Calculated properties

1. Y8Pt3Te4Se (No. 166): r2SCAN+rVV10 heat of formation -1.52 eV atom⁻¹
2. Ca3AlN3 (No. 64): DFT (r2SCAN) heat of formation -1.16 eV atom⁻¹
3. MoP2O7 (No. 15): r2SCAN+U heat of formation -2.33 eV atom⁻¹
4. Sc2AsTe (No. 160): DFT (r2SCAN) heat of formation -1.47 eV atom⁻¹
5. La2Rh5Zn12 (No. 166): DFT (r2SCAN) heat of formation -0.43 eV atom⁻¹
6. Mg6Pd2Pt (P-3m1): DFT (r2SCAN) heat of formation -0.54 eV atom⁻¹
7. Ta6VMo (No. 139): DFT (r2SCAN) heat of formation -0.06 eV atom⁻¹
8. Y(OH)3 (yttrium hydroxide) (No. 148): DFT (r2SCAN) heat of formation -2.09 eV atom⁻¹ [experiment: Y(OH)3 (P63/m): formation enthalpy = -339.5 kcal/mol (298 K)]
9. K4La3PrS8 (No. 166): r2SCAN+rVV10 heat of formation -2.19 eV atom⁻¹
10. Rb2Au2P2S6 (No. 12): r2SCAN+rVV10 heat of formation -0.71 eV atom⁻¹
11. NaUP3O11 (No. 14): DFT (r2SCAN) heat of formation -2.60 eV atom⁻¹
12. WCoNi2 (Cmcm): DFT (r2SCAN) heat of formation 0.03 eV atom⁻¹
13. Cs3PrY2Se6 (No. 12): r2SCAN+rVV10 heat of formation -2.03 eV atom⁻¹
14. FrK2Ag3Sb2 (R-3m): r2SCAN+rVV10 heat of formation -0.41 eV atom⁻¹
15. Ra3Nb2O2(PO4)4 (No. 2): DFT (r2SCAN) heat of formation -2.90 eV atom⁻¹
16. Sc2MnCo2 (No. 71): DFT (r2SCAN) heat of formation -0.17 eV atom⁻¹
17. Ca2AuGa7 (P4mm): DFT (r2SCAN) heat of formation -0.50 eV atom⁻¹
18. Zr3Ni2Ga4 (C2/m): DFT (r2SCAN) heat of formation -0.63 eV atom⁻¹
19. TaCrNi14 (No. 123): DFT (r2SCAN) heat of formation -0.05 eV atom⁻¹
20. Sc3Au4Zn2 (No. 38): DFT (r2SCAN) heat of formation -0.71 eV atom⁻¹
21. LaPtAu11 (No. 12): DFT (r2SCAN) heat of formation -0.26 eV atom⁻¹
22. CsNaNpF6 (No. 163): r2SCAN+U heat of formation -3.54 eV atom⁻¹
23. Yb2Pd3Ge5 (Ibam): DFT (r2SCAN) heat of formation -0.66 eV atom⁻¹
24. Rb2SiTe2Se (No. 12): r2SCAN+rVV10 heat of formation -0.91 eV atom⁻¹
25. MgCo2V2O8 (C2/m): r2SCAN+U heat of formation -2.19 eV atom⁻¹
26. La3MnSi2 (No. 62): DFT (r2SCAN) heat of formation -0.60 eV atom⁻¹
27. Mg6Rh5Cu (No. 71): DFT (r2SCAN) heat of formation -0.44 eV atom⁻¹
28. HfCoNiSi2 (I-4m2): DFT (r2SCAN) heat of formation -0.73 eV atom⁻¹
29. Tl4CdPu3O12 (No. 229): DFT (r2SCAN) heat of formation -1.99 eV atom⁻¹
30. Ca2PtGe3 (No. 69): DFT (r2SCAN) heat of formation -0.81 eV atom⁻¹
31. Pt5AuZn6 (Cmmm): DFT (r2SCAN) heat of formation -0.56 eV atom⁻¹
32. Ag4PuF10 (No. 87): r2SCAN+U heat of formation -2.14 eV atom⁻¹